{"formula": "Ag2CdSiSe3S", "sg": "Cm", "case": "gallium at the silicon position", "xc": "the study of a defect (r2SCAN+rVV10, against HSE06's band edges)", "defect's formation energy in mid-gap, under the growth that favours it [eV]": 0.12}
{"formula": "WIr2", "sg": "Cmcm", "xc": "r²SCAN", "volume [Å³/atom]": 14.6}